low-density a-InGaZnO4 (ρ = 4.75 g/cm³), O atom (neighbours Zn at 1.93 Å (which has 4 O), In at 2.02 Å (4 O), In at 2.19 Å (5 O); 3.36 Å from the defect) at an O vacancy (charge +1; the missing O was bonded to 2 In and 1 Ga; nearest metals Ga at 1.8 Å, In at 2.1 Å, Zn at 3.3 Å, In at 3.5 Å and In at 3.7 Å) | DFT-r2SCAN (remark: a learned potential made the glass; this form is never the stable one in HSE06) | s-orbital spin population in the atom's PAW sphere: 0.003 electrons | α minus β p-electron population in the atom's PAW sphere: 0.063 electrons